Computed values

Crystal  Space group  System  Functional  Remark  Calculated band gap [eV]  experiment
rocksalt ZnS  Fm-3m  -  r2SCAN  doubtful: the gap is so narrow that the bands may be crossed or inverted  0.1  ZnS (cubic, F-43m): band gap = 3.68 eV (298 K)
HfIrCu2  P4/mmm  -  rSCAN  -  0.0  -
Y6N3S2O  C2/m  on the lattice of Sc6N3S2O  HSE12s+SOC  -  0.0  -
InB4PSbAs3  P1  -  QSGW  -  1.6  -
Al6SbAs5  Cm  on the lattice of Ga6SbAs5  r2SCAN+rVV10  -  0.2  -
SiSe2  Ibam  on the lattice of SiS2  DD-PBE0  -  2.9  unstrained SiSe2 (phase not stated): band gap = 2.4 eV
KIF6  R-3  -  RS-DDH  -  7.1  -
Mg2Hg2S3Te  Cmmm  -  PBEsol  -  0.0  -
MgZnS2  P3m1  at 4 GPa  HSE06  -  3.8  -
TiAl3-type TaPd3  -  -1.5% biaxial strain in the (001) plane  HSE06  -  0.0  -
V6Nb  R-3  on the lattice of Ta6Nb  BEEF-vdW  -  0.0  -
Zr4Se7S  Cm  -  HSE06+D3(BJ)  -  0.8  -
CdBeSSe  Pmn21  -  DD-r2SCANH  -  3.5  -
CsRbPdS2  Imm2  -  HSE06  -  2.2  -
Ca3As2  P-3m1  -  B3PW91  -  1.9  -
Be5CdTe6  P31m  -  HSE06  -  2.8  -